First-principles data

- hexagonal ordered Ba0.5Sr0.5ZrO3 (P-6m2, No. 187): optB86b-vdW (remark: doubtful: it includes the strain energy of another functional's geometry) alloy formation enthalpy from the P63/mmc parent compounds BaZrO3 and SrZrO3 3.875 meV/atom
- Na2LiPO4 (I-42m): r²SCAN cell volume per atom 12 A^3/atom
- LuScCu2O2Te2 (P4mm): PBEsol+U+D3(BJ)-ATM bulk elastic modulus 97 GPa
- Mg2Zn3Se5 (R3m): rMGGAC harmonic mean of the directional hole effective masses 0.529 m_e
- trigonal beryllium telluride (P-3m1, No. 164): r2SCAN+rVV10 cell volume per atom 24 A^3/atom
- Ti6Mn4FeRu (I4/mmm): GGA-PBEsol volumetric mass density 7.095 g/cm^3, average nearest-neighbor distance 2.552 Å, unit cell dimension a 4.183 Å, unit-cell parameter c 17.76 Å, avg. distance from Fe to its 8 NNs 2.582 Å, avg. distance from Ru to its 8 NNs 2.582 Å
- orthorhombic ordered Cd0.25Mg0.75S0.75Se0.25 (Pmm2, No. 25): r²SCAN εs 7
- tetragonal V5RhAl2 (P-4m2, No. 115): MACE-MPA-0 (machine-learned potential) bulk elastic modulus 143 GPa
- tetragonal Ba4Ge3O10 (I4/mmm, No. 139), +0.75% uniaxial strain along [110]: r²SCAN cell volume per atom 13 A^3/atom
- trigonal HfZrMoTe6 (P3m1, No. 156): HSE12+SOC calculated bandgap energy 0.0 eV
- rhombohedral hafnium diselenide (R-3m, No. 166), at 1 GPa: rev-vdW-DF2 frequency of the lowest Γ-point optical mode (negative values denote imaginary frequencies) 92.34 cm^-1
- hexagonal Sc3Ru2In3 (P-62m, No. 189): PBEsol+DMFT long-time d-shell moment in the paramagnet (maximum over sites) 0.078 μB, instantaneous d-shell moment (maximum over sites) 1.464 μB, quasiparticle mass enhancement factor m*/mb 1.068